DFT results

Pt adatom on Pt(111), 1.5% biaxial tension by DFT-PBEsol → nearest Pt neighbor distance in the transition-state geometry of the most favorable hop 2.48 angstrom, adatom z coordinate at the saddle point of the easiest hop, with the clean surface's topmost atom at z = 0 1.82 angstrom, net Bader charge at the saddle point of the lowest-energy hopping path -0.04 e, Hirshfeld spin moment (absolute value) of the diffusing adatom at the top of the lowest hopping barrier 0.00 Bohr magnetons